CsCl-type cobalt monosilicide (Pm$\bar{3}$m, #221) | MS-B86bl | electronic density of states near the Fermi level (within about 0.2 eV): 0.549 states/eV per atom | mean carrier speed at the Fermi energy: 2.645 10⁵ m/s | spin polarization near the Fermi level: -65.42 % | highest spin magnetic moment among all atomic sites: 0.908 Bohr magnetons
Ge2Te3 (R-3m) | rev-vdW-DF2 | electronic density of states near the Fermi level (within about 0.2 eV): 0.607 states/eV per atom
rhombohedral Mo$_{2}$V$_{5}$ (R$\bar{3}$m, #166), fixed Nb$_{5}$Mo$_{2}$ cell | PBEsol | electronic density of states near the Fermi level (within about 0.2 eV): 1.520 states/eV per atom
CuAl7 (Cmmm) | HISS | electronic density of states near the Fermi level (within about 0.2 eV): 0.273 states/eV per atom
orthorhombic B$_{4}$Ir$_{2}$Ta (Immm, #71) | WC | electronic density of states near the Fermi level (within about 0.2 eV): 0.185 states/eV per atom
tetragonal GeRu$_{4}$Si (P4/mmm, #123), fixed Pt$_{4}$GeSi cell | HSE06 | electronic density of states near the Fermi level (within about 0.2 eV): 1.020 states/eV per atom
tetragonal Al$_{6}$HfTi (P4/mmm, #123) | vdW-DF3-opt1 | electronic density of states near the Fermi level (within about 0.2 eV): 0.550 states/eV per atom
hexagonal Ge$_{2}$RhSi$_{3}$Zr$_{3}$ (P$\bar{6}$2m, #189) | r2SCAN+SOC (remark: doubtful) | electronic density of states near the Fermi level (within about 0.2 eV): 0.473 states/eV per atom
cubic HfIn$_{3}$N$_{4}$ (Pm$\bar{3}$m, #221), under biaxial strain of -0.8% in the (110) plane | TPSS | electronic density of states near the Fermi level (within about 0.2 eV): 0.266 states/eV per atom | energy difference ΔE with respect to the unstrained lattice: 1.608 meV atom⁻¹ | ⟨σ$_{∥}$⟩ (tension positive): -2.082 GPa
rhombohedral Ge$_{3}$SnV$_{4}$ (R3m, #160) | r2SCAN+SOC | electronic density of states near the Fermi level (within about 0.2 eV): 0.830 states/eV per atom
Zn3Al (P-6m2) | r2SCAN | electronic density of states near the Fermi level (within about 0.2 eV): 0.370 states/eV per atom | directionally averaged bare plasma frequency: 9.999 eV | Drude plasma frequency for light polarized in the basal plane: 9.148 eV | unscreened plasma frequency along c: 11.51 eV | orientation-averaged ρλ product: 6.661 10⁻¹⁶ Ω m² | basal-plane ρλ: 7.414 10⁻¹⁶ Ω m²
cubic AsRh$_{2}$ (Fm$\bar{3}$m, #225) | HSE06 | electronic density of states near the Fermi level (within about 0.2 eV): 0.265 states/eV per atom | mean carrier speed at the Fermi energy: 10.74 10⁵ m/s